First-principles data

Within r²SCAN, Zn2Ga2N2SO (Pm, monoclinic) is found to have an electron effective mass m* of 0.16 m₀.

Within r²SCAN+D3(BJ)-ATM, In3Ga3NP4As (P1) is found to have an electron effective mass m* of 0.08 m₀.

Within r²SCAN+D3(BJ)-ATM, AgCd2AlS4 (I-42m, tetragonal) is found to have an electron effective mass m* of 0.21 m₀.

BiGaO3 (P2_1/c, monoclinic) was studied in mBEEF, where its electron effective mass m* equals 1.09 m₀.

Na3Li2SbO5 (Cm, monoclinic) was studied in r²SCAN, where its electron effective mass m* equals 0.43 m₀.

Within r²SCAN+D3(BJ)+SOC, InBiS (C2/m) (remark: doubtful: the gap is so narrow that the bands may be inverted) is found to have an electron effective mass m* of 0.10 m₀.

Within r²SCAN-L, Ca3PClIBr (Pmmm) is found to have an electron effective mass m* of 0.39 m₀.

Zn3CdSTe3 (R3m, rhombohedral) was studied in mTASK, where its electron effective mass m* equals 0.17 m₀.

Within GGA-PBEsol, Ra2IBr7 (P1, triclinic) is found to have an electron effective mass m* of 0.87 m₀.

CdHgZn2S4 (I-4) was studied in GGA-PBEsol, where its electron effective mass m* equals 0.11 m₀.

Mg2Cd8S6TeSe3 (Pm, monoclinic) was studied in r²SCAN, where its electron effective mass m* equals 0.16 m₀.

Within GGA-PBEsol, Ba2SrCaTi4O12 (I4mm, tetragonal) (remark: doubtful) is found to have an electron effective mass m* of 0.58 m₀.

CuCd2GaTeS3 (Cm, monoclinic) was studied in HSE, where its electron effective mass m* equals 0.15 m₀.

CaMg2CdTe2Se2 (I4/mmm, tetragonal) was studied in r²SCAN, where its electron effective mass m* equals 0.25 m₀.

CaTlSCl (R3m, rhombohedral) was studied in rev-vdW-DF2, where its electron effective mass m* equals 1.22 m₀.

Within optB86b-vdW, SrSiV2O8 (P-3, trigonal) (remark: doubtful) is found to have an electron effective mass m* of 3.54 m₀.

Ca2In2S5 (P-3m1, trigonal) was studied in rSCAN, where its electron effective mass m* equals 0.23 m₀.

Within r²SCAN, CdIn2GeN4 (I-42m, tetragonal) is found to have an electron effective mass m* of 0.06 m₀.

RbPt2Se2S (C2/m, monoclinic) was studied in r²SCAN, where its electron effective mass m* equals 0.41 m₀.

RbCdInI5Br (P1, triclinic) was studied in r²SCAN, where its electron effective mass m* equals 0.65 m₀.

Within HISS, a sheet of WSTe (Imm2, orthorhombic) (1 layer) is found to have an electron effective mass m* of 0.35 m₀.

SnGe4S2Se3 (R3m, rhombohedral) was studied in r²SCAN (remark: doubtful: the gap is so narrow that the bands may be inverted), where its electron effective mass m* equals 0.14 m₀.

Within GGA-PBEsol, Ag4Al3GaS8 (C2) (remark: doubtful: it relaxed to a cell whose proportions differ from the given one's by over 8%) is found to have an electron effective mass m* of 0.19 m₀.

Within HSE, In2SiS3 (P-1, triclinic) is found to have an electron effective mass m* of 0.42 m₀.

Within r²SCAN, Ra2SrPo3 (P-3m1, trigonal) is found to have an electron effective mass m* of 0.37 m₀.

Ag2Hg6BiSbO12 (R-3) was studied in WC (remark: doubtful: the gap is so narrow that the bands may be inverted), where its electron effective mass m* equals 0.68 m₀.

YInN2 (Pmmm, orthorhombic) was studied in DFT-LDA, where its electron effective mass m* equals 0.15 m₀.

RbLiSnCl6 (P312) was studied in PBEsol+D3(BJ), where its electron effective mass m* equals 1.22 m₀.

Within PBEsol+D3, In3P2As (C2, monoclinic) (remark: doubtful: the gap is so narrow that the bands may be inverted) is found to have an electron effective mass m* of 0.02 m₀.

Within GGA-PBEsol, Mg3Zn5O8 (Pm) is found to have an electron effective mass m* of 0.22 m₀.

Sr4TaNb3O14 (Amm2) was studied in GGA-PBEsol, where its electron effective mass m* equals 0.64 m₀.

orthorhombic SiP2 (Pnma, orthorhombic) was studied in EV93 (remark: doubtful), where its electron effective mass m* equals 0.37 m₀.